DFT results

HSE06-D3//r²SCAN+rVV10 predicts that HfF4 adsorbed on amorphous SiO2 with 4.1 Si-CH3 per nm² (coverage 0.69 per nm², intact) (remark: not checked against measurements; one small patch, and a learned potential made the glass) has an E_ad (negative values indicate attraction to the surface) of -0.93 eV.

HSE06-D3//r²SCAN+rVV10 predicts that Zr(NMe2)4 adsorbed on hydroxylated monoclinic HfO2(-111), with 2.3 terminal OH and 2.3 bridging OH per nm² (0.76 intact molecules per nm²) (remark: not checked against measurements; at best metastable, as a reacted form is lower in r2SCAN+rVV10) has an E_ad (negative values indicate attraction to the surface) of -3.23 eV.

RPBE//rev-vdW-DF2 gives SiF₄_ads on molybdenum (321) (remark: the same calculation in rev-vdW-DF2 missed its lab check) an adsorption energy, with more negative values meaning stronger binding of 0.13 eV and a formation energy w.r.t. HF(g) + SiH₄(g) + H₂(g) of -4.50 eV.

ωB97M-V//r²SCAN+rVV10 predicts that AlMeCl2 adsorbed on Si(100)-(2×1), with one Cl on each dimer atom (0.85 intact molecules per nm²) (remark: not checked against measurements; counts from the monomer, though the vapour can be largely dimers; at best metastable, as a reacted form is lower in r2SCAN+rVV10) has an E_ad (negative values indicate attraction to the surface) of -0.46 eV.

RPBE-D3//r²SCAN+rVV10 predicts that AlMe2(OiPr) adsorbed on hydroxylated α-Al2O3(0001), with 15.3 bridging OH per nm² (coverage 0.73 per nm², intact) (remark: not checked against measurements; counts from the monomer, though the vapour can be largely dimers) has an E_ad (negative values indicate attraction to the surface) of -1.98 eV.